First-principles data

| crystal | symmetry | case | theory | remark | highest zone-center phonon frequency [cm-1] |
|---|---|---|---|---|---|
| Ba₂Ag | I4/mmm, no. 139 | - | HISS | without LO-TO splitting | 87 |
| Ta2Co | I4/mcm | +2% biaxial strain in the (110) plane | PET-OMAD-S (machine-learned potential) | without LO-TO splitting | 277 |
| WGaAl₂ | I4/mmm, no. 139 | - | DFT (PBEsol) | without LO-TO splitting | 378 |
| VW₂ | I4/mmm, no. 139 | shear strain of +1.5% between the [001] and [110] directions | HSE06 hybrid DFT | without LO-TO splitting | 327 |